Computed values

orthorhombic BPdW (space group No. 63) was studied in r2SCAN, where its bulk modulus K equals 273 GPa.

tetragonal Ca2Ge2OSc2 (space group No. 139) was studied in r2SCAN, where its average Ca Bader charge equals 1.39 e, its average Sc Bader charge equals 1.60 e, its average Ge Bader charge equals -2.23 e and its average O Bader charge equals -1.51 e.

tetragonal Al2CoIr2MnZr2 (space group No. 115) was studied in r2SCAN, where its average Zr Bader charge equals 1.57 e, its average Mn Bader charge equals 0.09 e, its average Co Bader charge equals -0.52 e, its average Ir Bader charge equals -2.88 e and its average Al Bader charge equals 1.52 e.

rhombohedral Cu3Pt3Ti2 (space group No. 155) was studied in r2SCAN, where its Cu quadrupolar coupling magnitude equals 23.3 MHz and its maximum copper nuclear quadrupole resonance (NQR) frequency equals 12.4 MHz.